First-principles data

## KHf2(PO4)3 (space group R-3c), (01-12) surface, against: SiC
band alignment in DD-RSH-CAM (as a correction to r²SCAN) results
barrier for electrons from cubic SiC by DD-RSH-CAM: 3.57 eV
barrier for holes from cubic SiC by DD-RSH-CAM: 3.78 eV
limiting barrier from cubic SiC by DD-RSH-CAM: 3.57 eV